Simulation summary

r2SCAN run on Ti2In5, (100)-oriented film, thickness ≈ 10 Å, Cd substituted for the outermost In (remark: doubtful) finished: vacuum work function = 4.2 eV